Calculated properties

Calculations on the La2SnO5(100) surface (Pbam) (9.8 Å film) with HSE06 yield a computed minimum direct band gap of 3.734 eV.

Calculations on CoRu3Ag6Cu6 (Pm) with HSE06 yield a computed E_gap of 0.00 eV.

With HSE06, we obtain for silver incorporated on the gold sublattice in L10 AuCu (25% Ag) a N(E) within ~0.4 eV of E_F of 0.231 states/eV per atom.

Calculations on Fe2Pd6Cu (Fmmm) with r²SCAN yield a N(E) within ~0.2 eV of E_F of 0.533 states/eV per atom, a degree of spin polarisation around E_F of -55.40 % and a maximum spin magnetic moment on a single atom of 3.531 Bohr magnetons.

Calculations on the Ni3Sn2(10-11) surface (R-3m) (17.6 Å film) with HSE06 yield a computed E_gap of 0.00 eV.

With SG4, we obtain for sodium incorporated on the silicon sublattice in Ti3C2Si MAX phase (1 in 8) a N(E) within ~0.4 eV of E_F of 0.372 states/eV per atom.

With MS0, we obtain for a neutral vacant vanadium site in VCr4Al (F-43m) (24-atom cell) a N(E) within ~0.4 eV of E_F of 0.751 states/eV per atom.

With BEEF-vdW, we obtain for a neutral vacant strontium site (15-fold site) in Sr3Ga3Al2 (P2_1/m) (32-atom cell, from the pure elements) (remark: doubtful: it includes the strain energy of another functional's geometry) a defect formation energy of 1.91 eV.